1. adsorbed CH3I on Si–Ti-terminated C54-TiSi2(131) (lattice constants ordered a < b < c): rev-vdW-DF2 closest I(ads)–Ti(surf) contact 2.81 Å, d_C–H of the adsorbed species 1.09 Å, d_C–I of the adsorbed species 2.18 Å
2. cleavage by HF with HCl of the Si–O bond of Si(NH2)(OH)2–OSiH3, a silicon oxynitride cluster, in aqueous medium, 3 further explicit waters, etchant at 1 mol/L, its parts already together, an alternative to the lowest path found, associative path: ωB97M-V/SMD//B3LYP-D4 (remark: this method missed its lab check; rough, as a constrained structure stands in for a saddle) ΔG‡ at 25 °C (maximum rise in G from the reactants or any prior minimum) 42.0 kJ mol⁻¹
3. thermal ALD of Ir on Ir(111) from Ir(CH2CHCH2)3, then H2O2, doses: 10 Pa for 2 s then 100 Pa for 10 s, with 5 s purges: a mean-field microkinetic model on optB88-vdW//rev-vdW-DF2 (worse than guessing on published processes) (remark: this model missed its lab check; the precursor already loosens a ligand as it lands; the model has no sink for the precursor's carbon, so any that stays limits growth; self-limited growth) net Ir loading per cycle at T = 200 °C 1.9 atoms/nm²
4. bare p(2×2) buckled-dimer (100) surface of silicon modified by adding 1.7 HBr per square nanometer, recoil ejection of SiBr from the surface, kick along the outward normal to the group SiBr as a whole, which has 3 Si-Si bonds to the surface and whose Si lies 2.08 Å below the highest atom, 1.18 nm² cell at 0 K, one trajectory after a recoil of 18.89 eV: r2SCAN molecular dynamics magnetization integrated over the atomic spheres of the SiBr at 72.46 fs 0.00 μ_B, magnetization integrated over the atomic spheres of the SiBr at 84.42 fs 0.13 μ_B, magnetization integrated over the atomic spheres of the SiBr at 96.98 fs 0.15 μ_B, magnetization integrated over the atomic spheres of the SiBr at 110.08 fs 0.16 μ_B, magnetization integrated over the atomic spheres of the SiBr at 123.28 fs 0.17 μ_B
5. hydroxylated monoclinic HfO2(-111), with 2.3 terminal OH and 2.3 bridging OH per nm², surface Hf atom (bonded to 6 O, and to F of the adsorbate; 1.6 Å below the adsorbate-free surface's top heavy atom) beside intact adsorbed SiF2, coverage 0.76 per nm²: HSE06 ΔSCF on r2SCAN+rVV10 geometries (remark: its lab check passed, but had no case like this; less sure for a transition metal in a compound) XPS chemical shift of Hf 4f7/2 from the substrate component 0.45 eV
6. amorphous In-Ga oxide (In:Ga = 2:1), O atom (bonded to 4 In; 3.92 Å from the defect) at interstitial H (charge +1; as a hydroxyl; nearest metals In at 2.5 Å, In at 2.6 Å, In at 2.8 Å, Ga at 2.8 Å and In at 3.1 Å): LAK on r2SCAN geometries (remark: such values missed their lab check; a learned potential made the glass) ¹⁷O C_Q 2.18 MHz
7. amorphous 1:3:2 indium-gallium-zinc oxide, O atom (bonded to 1 Ga and 2 Zn; 3.98 Å from the defect) at an O vacancy (charge 0; the missing O was bonded to 2 Ga and 1 Zn; nearest metals Ga at 1.5 Å, Ga at 1.6 Å, Zn at 1.9 Å, Ga at 3.5 Å and Zn at 3.5 Å): LAK on r2SCAN geometries (remark: such values missed their lab check; a learned potential made the glass) ¹⁷O C_Q -2.93 MHz
8. HfZrO4 [Pc], Sr on the Hf site, net spin 1 μB at charge -1 and 0 μB at charge -2: r2SCAN (remark: one charge is never the lowest (negative U); from an extrapolated curve; such barriers missed their lab check, and real ones can be far lower) Marcus-theory energy barrier to electron capture, initial charge -1 1.85 eV